Calculated properties

Task: estimate the r2SCAN result for TaCrF6 (P4/mmm, #123).
Answer: net magnetic moment μ 0.24 μB per atom

Task: estimate the PBEsol result for zincblende cadmium(II) telluride.
Answer: computed largest energy gap near the Fermi level 0.645 eV and computed HOMO-LUMO gap 0.645 eV
Experimentally, it has a band gap of 1.44 eV (298 K).

Task: estimate the PBEsol result for Al substituting for Mn in MnCo2Ge (Fm-3m) (12.5% Al).
Answer: DOS near E_F (about ±0.4 eV) 0.401 states/eV per atom, spin polarisation near the Fermi level 58.24 %, net spin magnetic moment per cell 36 Bohr magnetons and maximum spin magnetic moment on a single atom 3.009 Bohr magnetons

Q: What does r²SCAN+SOC give for a neutral missing Ga atom in ordered In0.25Ga0.5Al0.25As (Amm2, #38) (64-atom cell, from the pure elements) (remark: doubtful: it includes the strain energy of another functional's geometry)?
A: The defect formation enthalpy ΔH_f is 3.67 eV.

Task: estimate the r2SCAN result for Nb substituting for Hf in Co4Hf2ScSi4 (C2/m, #12) (1 in 6).
Answer: DOS near E_F (about ±0.4 eV) 0.586 states/eV per atom

Q: What does WC give for PdCuIn4 (I422)?
A: The DOS near E_F (about ±0.4 eV) is 0.384 states/eV per atom.

Task: estimate the PBEsol result for Au substituting for Pd (next to 7 Al, 1 Hf and 6 Pd) in HfPd3Al2 (P-3m1) (1 in 18).
Answer: ΔE_sub 0.87 eV

Task: estimate the r2SCAN result for the (100) facet of ZnCa2N2 (I4/mmm, #139) (5.3 Å film).
Answer: average nearest-neighbor distance 2.011 Å, distance between the top and bottom atomic planes of the slab 3.869 Å and shortest nearest-neighbor distance 1.823 Å

Q: What does PBEsol give for Mg substituting for Zn (site 3 of 3) in Zn6Sr5 (C2/m, #12) (1 in 18)?
A: The ΔE_sub is 0.52 eV.

Task: estimate the r2SCAN result for In substituting for Fe in L10 iron platinum (1 in 16).
Answer: DOS near E_F (about ±0.4 eV) 0.591 states/eV per atom, spin polarisation near the Fermi level -55.14 %, net spin magnetic moment per cell 53.58 Bohr magnetons and maximum spin magnetic moment on a single atom 3.320 Bohr magnetons

Task: estimate the r2SCAN result for a substitutional Be impurity in hcp elemental ruthenium (P6_3/mmc, #194) (1 in 36).
Answer: ΔE_sub 0.56 eV

Task: estimate the LDA result for the (100) surface of Ta8Pd (I4/mmm) (4.8 Å film).
Answer: workfunction 3.42 eV